Formula & Case & Method & Remark & Result \\
\hline
A-lanthanum oxide & Hf(La)-Y(La), charge +1, on the O site with 4 La at 2.37 to 2.45 Å, atom: Y with 7 O at 2.24 to 2.60 Å, part of the defect & HSE06 ΔSCF on r2SCAN geometries & such values missed their lab check, which had only other elements & Y 3d core-level shift with respect to Y_La in the 0 charge state -0.10 eV \\
bixbyite yttrium oxide & Zr(Y)-V(O), charge -1, on the Y site with 6 O at 2.25 to 2.33 Å, atom: Y with 5 O at 2.23 to 2.34 Å, 2.3 Å from the defect & PBEsol ΔSCF on r2SCAN geometries & such values missed their lab check, which had only other elements; the ground state's spin is unsure; less sure, as charge may have moved towards the hole & Y 3d core-level shift relative to the same site in the perfect crystal -0.77 eV; Y 3d core-level binding energy shift relative to the average over Y sites in the perfect crystal -0.79 eV \\
sapphire (alumina) & Y(Al)-V(O), charge +2, atom: Y with 8 O at 2.08 to 3.03 Å, part of the defect & HSE06 ΔSCF on r2SCAN geometries & such values missed their lab check, which had only other elements & Y 3d core-level shift with respect to Y_Al in the 0 charge state 2.21 eV \\
zircon-type hafnium silicate & Y(Hf)-H(i), charge 0, atom: Y with 8 O at 2.15 to 2.40 Å and 1 H at 2.53 Å, part of the defect & r2SCAN ΔSCF & such values missed their lab check, which had only other elements & Y 3d core-level shift with respect to Y_Hf in the -1 charge state 0.52 eV; initial-state Y 3d binding-energy shift with respect to the Y_Hf defect with charge -1 0.54 eV; final-state screening term in ΔEB(Y 3d) relative to Y_Hf(q = -1) -0.02 eV \\